Simulation summary

Task: estimate the DFT (r2SCAN) result for CdBeS2 in I-42d, no. 122.
Answer: √⟨u²⟩ per Cartesian component for Cd at 0 K 0.043 Å, √⟨u²⟩ per Cartesian component for Be at 0 K 0.068 Å and √⟨u²⟩ per Cartesian component for S at 0 K 0.049 Å

Q: What does DFT (r2SCAN) give for Ba2CuGe2O7 in P-421m?
A: The √⟨u²⟩ per Cartesian component for Ba at 0 K is 0.040 Å, the √⟨u²⟩ per Cartesian component for Cu at 0 K is 0.046 Å, the √⟨u²⟩ per Cartesian component for Ge at 0 K is 0.038 Å and the √⟨u²⟩ per Cartesian component for O at 0 K is 0.065 Å.